tetragonal rubidium silver palladium chloride Rb2AgPdCl5 in P4/mmm | r²SCAN | net magnetic moment μ: 0.00 μB/atom
tetragonal OsBe3 intermetallic in I4/mmm | r²SCAN | net magnetic moment μ: 0.00 μB/atom
trigonal yttrium scandium telluride YScTe2 in P-3m1 | r2SCAN+rVV10 | net magnetic moment μ: 0.00 μB/atom
tetragonal lutetium nickel silicide LuNi2Si3 in I4/mmm | r²SCAN (remark: the magnetic order is undecided) | net magnetic moment μ: 0.00 μB/atom
trigonal strontium beryllium arsenide SrBe2As2 in P-3m1 | r²SCAN | net magnetic moment μ: 0.00 μB/atom
hexagonal lanthanum zinc gallium iodide La2ZnGaI in P-6m2 | r²SCAN | net magnetic moment μ: 0.00 μB/atom
rhombohedral MgPt4Ga4 intermetallic in R-3m | r²SCAN | net magnetic moment μ: 0.00 μB/atom
monoclinic lanthanum bismuth tantalum oxide LaBiTa2O8 in C2 | r2SCAN+rVV10 | net magnetic moment μ: 0.00 μB/atom
tetragonal KAlSi2O6 in I41/a | r2SCAN+rVV10 | net magnetic moment μ: 0.00 μB/atom
tetragonal calcium selenate in I41/a | r2SCAN+rVV10 | net magnetic moment μ: 0.00 μB/atom
orthorhombic sodium bismuthate in Cmcm | r²SCAN | net magnetic moment μ: 0.00 μB/atom
tetragonal SnBrF3 in I4mm | rev-vdW-DF2 | net magnetic moment μ: 0.00 μB/atom